Computed values

Nb19Ge5 (space group Pmmm), spin-orbit: if heavy by r2SCAN with the coupling to phonons -> electronic heat capacity coefficient calculated with r2SCAN, after any correction for spin-orbit interaction 169.13 mJ/(mol K²)